Computed values

With DFT (PBE), we obtain for CrBa<sub>3</sub>Te<sub>4</sub>Br [I4/mcm, tetragonal] a net spin moment of 0.00 μB per atom.
With HSE06 hybrid DFT, we obtain for SrBiO3 [R-3] a net spin moment of 0.00 μB per atom.
Calculations on NpNa<sub>2</sub>O<sub>4</sub> [Cmmm, orthorhombic] with r2SCAN meta-GGA yield a net spin moment of 0.00 μB per atom.
With r2SCAN+rVV10, we obtain for ThCr2Si2-type SrPd2Sb2 [I4/mmm] a net spin moment of 0.00 μB per atom.
With r2SCAN+rVV10, we obtain for Rh<sub>3</sub>Mn<sub>4</sub>Te<sub>4</sub> [Amm2, orthorhombic] a net spin moment of 1.56 μB per atom.
With r2SCANh, we obtain for TcVF<sub>6</sub> [R-3, rhombohedral] a net spin moment of 0.00 μB per atom.
Calculations on BaCu2ZrSe4 [P2/c] with r2SCAN meta-GGA yield a net spin moment of 0.00 μB per atom.
With HSE06 hybrid DFT, we obtain for PbLiOCl [C2/m, monoclinic] a net spin moment of 0.00 μB per atom.
Calculations on AgSO<sub>4</sub> [Ibam, orthorhombic] with HSE06 hybrid DFT yield a net spin moment of 0.00 μB per atom.
With r2SCAN meta-GGA, we obtain for Ni<sub>2</sub>EuSi<sub>2</sub> [I4/mmm, tetragonal] a net spin moment of 0.00 μB per atom.
With r2SCAN meta-GGA, we obtain for PaLi<sub>3</sub>O<sub>4</sub> [I4/mmm, tetragonal] a net spin moment of 0.00 μB per atom.
With DFT (PBE), we obtain for CrLiSe<sub>2</sub> [Fd-3m, cubic] a net spin moment of 0.75 μB per atom.
Calculations on Zn<sub>11</sub>La<sub>3</sub> [Immm, orthorhombic] with r2SCAN meta-GGA yield a net spin moment of 0.00 μB per atom.
Calculations on HoPtSn [P-62m] with r2SCAN meta-GGA (remark: 4f moments left out) yield a net spin moment of 0.00 μB per atom.
With HSEsol, we obtain for K<sub>2</sub>BrCl [R-3m, rhombohedral] a net spin moment of 0.00 μB per atom.
Calculations on AuMnF<sub>5</sub> [C2/c, monoclinic] with r2SCAN+U yield a net spin moment of 0.00 μB per atom.
Calculations on Ac2SeF4 [P4mm] with r2SCANh yield a net spin moment of 0.00 μB per atom.
Calculations on Zn<sub>4</sub>SeS<sub>3</sub> [P-43m, cubic] with r2SCAN+rVV10 yield a net spin moment of 0.00 μB per atom.
Calculations on Ti<sub>3</sub>Tl<sub>4</sub>F<sub>13</sub> [I-4m2, tetragonal] with r2SCAN+U (remark: the magnetic order is undecided) yield a net spin moment of 0.15 μB per atom.
Calculations on FePO4 [Fddd] with r2SCAN meta-GGA yield a net spin moment of 0.00 μB per atom.
Calculations on CuCeNSe [P4/nmm, tetragonal] with r2SCAN+rVV10 yield a net spin moment of 0.00 μB per atom.
With r2SCAN meta-GGA, we obtain for Cu3(PO4)2 [P-1] a net spin moment of 0.00 μB per atom.
With r2SCAN+rVV10, we obtain for Ag2SnBr6 [P-31m] a net spin moment of 0.00 μB per atom.
Calculations on BeCu<sub>2</sub>SiS<sub>4</sub> [I-42m, tetragonal] with HSE06 hybrid DFT yield a net spin moment of 0.00 μB per atom.